CaMnCl₆ (space group C2, no. 5), freestanding sheet, 1-layer by rVV10 -> hole mass (harmonic mean over directions) 7.814 m_e, largest spin moment on one atom 2.803 μB
ordered La₂Te₀.₇₅S₂.₂₅ (space group C2, no. 5) by r2SCAN -> hole mass (harmonic mean over directions) 1.526 m_e, energy of mixing from La2Te3 and La2S3 in the Fddd structure 8.235 meV/atom
Na₄TlI₅ (space group Immm, no. 71) by r2SCAN -> hole mass (harmonic mean over directions) 0.674 m_e
MgS₂C₂O₆F₆ (space group R-3, no. 148) by LAK (remark: doubtful) -> hole mass (harmonic mean over directions) 8.301 m_e
Mg₁₂S₁₀TeSe (space group C2, no. 5) by HSE06 (remark: doubtful) -> hole mass (harmonic mean over directions) 0.932 m_e
SrLa₂SnO₆ (space group R3, no. 146) by PBEsol (remark: doubtful) -> hole mass (harmonic mean over directions) 2.481 m_e
Zn₂AlInN₂O₂ (space group Pc, no. 7) by mBJ (remark: doubtful) -> hole mass (harmonic mean over directions) 0.982 m_e
ordered Mg₀.₂₅Cd₀.₇₅Se (space group P-43m, no. 215) by vdW-DF3-opt1 -> hole mass (harmonic mean over directions) 0.241 m_e